Simulation summary

The reaction [C4H9O3P]H* + Ru(EtCp)(dmpd) → [C4H9O3P]Ru(EtCp)* + Hdmpd (Ru(EtCp)(dmpd) = (2,4-dimethylpentadienyl)(ethylcyclopentadienyl)ruthenium) at a full inhibitor layer of butylphosphonic acid (bound by BuPO3H2 + OH* → PC4H10O3* + H2O; 3.4 per nm²) on amorphous SiO2 with 4.1 OH per nm² (1.45 nm² cell) was studied in HSE06-D3(BJ)//r2SCAN+rVV10 (remark: not checked against measurements; a higher saddle may lie on the way; an unconfirmed saddle; one patch of a glass that a learned potential made; the slab has a lower form), where its transition-state energy (relative to the separated reactants) equals 0.88 eV and its activation barrier (from the adsorbed state) equals 1.74 eV.
Within HSE06, a vacancy of O in cubic Y2O3 (Ia-3) (charge -1, spin 1/2, about C1 symmetry, nucleus: Y with 5 O at 2.28 to 2.30 Å, 4.0 Å from the atom with the most spin) (remark: hardly checked against measurements for such a metal; the orbital term is left out, and may be large; the isotropic part lacks core polarization) is found to have an isotropic ⁸⁹Y hyperfine coupling a of -50.1 MHz and an axial ⁸⁹Y hyperfine coupling b (A∥ = a + 2b) of -2.53 MHz.
Within DD-r2SCAN, P on N's site in β-Si3N4 (P63/m) (on the N site with 3 Si neighbours at a mean 1.74 Å, net spin 1 μB at charge -1 and 0 μB at charge -2, in a metastable form at charge -2) (remark: one charge is never the lowest (negative U)) is found to have a transition level above valence band (-1/-2) of 5.87 eV and a transition level below conduction band (-1/-2) of 1.08 eV.
the gas-phase dissociative ionization e⁻ + IrCp(CO)(PF3) → Ir(CO)(PF3) + Cp⁺ + 2 e⁻ was studied in B2GP-PLYP-D3(BJ)//ωB97X-D3(BJ) (remark: not checked against measurements), where its thermochemical threshold energy at 0 K equals 12.79 eV.
the reaction [Cu(C$_2$H$_3$O$_2$)(H$_2$O)$_5$]⁺ + C$_2$H$_3$O$_2$⁻ ⇌ [Cu(C$_2$H$_3$O$_2$)$_2$(H$_2$O)$_3$] + 2 H$_2$O in aqueous solution (ligand, in any protonation state: acetate) was studied in PBE0-D3(BJ)/SMD//B3LYP-D4 with no outer waters (remark: the same calculation in ωB97M-V/SMD missed its lab check; the method's mean absolute error on like measurements is 8.8 log units), where its log10 of the binding constant at 25 °C equals 8.6.
Within scalar-relativistic MP2, the isolated neutral Co–Hg diatomic system (lowest potential curve found, separated-atom asymptote set to zero) (remark: not checked against measurements) is found to have an interaction energy (0.8 Å apart) of 454.1 eV, an interaction energy (1.2 Å apart) of 73.85 eV, an interaction energy (1.3 Å apart) of 48.74 eV, an interaction energy (1.4 Å apart) of 32.32 eV, an interaction energy (1.8 Å apart) of 5.417 eV and an interaction energy (2 Å apart) of 1.828 eV.
Within rev-vdW-DF2, the elementary step N$_2$O* → N$_2$* + O* on EtCp-covered Ru(0001) (1.9 EtCp nm⁻²) (lateral cell area: 1.59 nm²) (remark: this method missed its lab check on clean surfaces' barriers; the barrier may be too high, as the path starts above the reactants' lowest state; the saddle has no imaginary mode on a rigid slab; the saddle is mainly another motion than the bond's breaking) is found to have an activation barrier from the adsorbed reactant of 0.58 eV, a reverse activation barrier from the separately adsorbed products of 3.06 eV and an energy of the transition state relative to the gas-phase reactant of -1.00 eV.
An O atom (bonded to 1 In, 1 Ga and 1 Zn; 2.99 Å from the defect) at an O vacancy (charge 0; the missing O was bonded to 3 In and 1 Ga; nearest metals In at 1.7 Å, Ga at 1.8 Å, In at 2.4 Å, In at 2.6 Å and Zn at 3.3 Å) in low-density amorphous InGaZnO$_4$ (5.53 g/cm³) was studied in LAK on r2SCAN geometries (remark: such values missed their lab check; a learned potential made the glass; the sign means little, as η is near 1), where its quadrupole coupling C_Q of ¹⁷O equals 4.65 MHz.
Ti(C2H5)F3 adsorbed on Al-terminated Al3Ti(110) was studied in optB88-vdW//rev-vdW-DF2 (remark: the same calculation in rev-vdW-DF2 missed its lab check), where its formation energy (against Ti(s), CH4(g), HF(g) and H2(g)) equals -5.46 eV.
C in place of one Si atom in the top plane of the Si/Ti-terminated C54-TiSi2(131) surface (off-site relaxation of C, indices for a cell with a < b < c) was studied in r2SCAN+rVV10 on rescaled rev-vdW-DF2 geometries (remark: the same calculation in rev-vdW-DF2 missed its lab check on pure metals), where its substitution energy (C taken from gaseous CH4 minus 2 H2, Si returned to solid Si) equals 3.01 eV and its segregation energy (from the like site 4.6 Å deep, negative if this site is favored) equals -1.24 eV.
barium and tungsten co-doped tetragonal-phase ZrO$_2$ (P42/nmc), at 6.25% and 6.25% of cation sites, respectively (cell and ions relaxed to zero stress, single Zr$_{28}$Ba$_2$W$_2$O$_{64}$ SQS cell) was studied in r2SCAN+rVV10 (remark: the tetragonal cell is distorted, and is tetragonal only on average), where its mean Bader charge of Ba equals 1.55 e, its mean Bader charge of Zr equals 2.69 e, its mean Bader charge of W equals 3.09 e and its mean Bader charge of O equals -1.32 e.
A Cl atom (in Cl4Mo; bonded to Mo, and to Si of the surface; one of 2 alike) of reacted MoCl5 (split into Cl4Mo (on Ni and Si) and Cl (on Si)) on bare NiSi(010), in the setting Pnma, whose b is the shortest axis (coverage 0.89 per nm²) was studied in RPBE ΔSCF on r2SCAN+rVV10 geometries (remark: its lab check passed, but had no case like this; the thin slab distorts; the surface is metastable, as it has a lower form; other products may be lower), where its core-level Cl 2p3/2 binding energy (from the Fermi level, calibrated to one measured line) equals 198.99 eV.